Calculations on Ti6MoFe (space group Fmmm) with BEEF-vdW yield an average DOS within approximately ±0.4 eV of the Fermi level of 1.438 states/eV per atom. Calculations on Va_Mn⁰ in ZrVMn4 (space group F-43m) (periodic cell with 24 atoms) with PBEsol yield an average DOS within approximately ±0.4 eV of the Fermi level of 1.428 states/eV per atom, a spin polarization ratio near the Fermi energy of 2.41 %, a net spin magnetic moment per cell of 1.498 μB and a max. atomic spin moment ms of 0.175 μB. With r2SCAN, we obtain for the (001) surface of NbVSi (space group Pnma) (11.8 Å thick film) a workfunction of 4.2 eV. Calculations on the (001) surface of HfB12 (space group Fm-3m) (11.0 Å thick film) with PBEsol yield an average DOS within approximately ±0.2 eV of the Fermi level of 0.158 states/eV per atom.